DFT results

- SiHMe3 adsorbed on bare rutile TiO2(110), coverage 0.87 per nm², reacted: split into SiC3H9 (on O) and OH (with O from the surface, unbound), 1 Si-H bond opened: HSE06-D3//r2SCAN+rVV10 (remark: not checked against measurements; electrons probably enter the slab's conduction band, so it's sensitive to the cell and method; depends on the slab's thickness; other products may be lower) adsorption energy of the reacted state relative to the gas-phase molecule (negative if exothermic) -0.74 eV